Simulation summary

With Boltzmann transport with scattering in proportion to the density of states (r²SCAN's bands fitted to HSE06's, with spin-orbit coupling), we obtain for BiSb$_{3}$Te$_{6}$ (R3m, #160) (temperature: 300, bands: hse06) a Seebeck coefficient without doping at 300 K, with scattering in proportion to the density of states of 148 μV/K.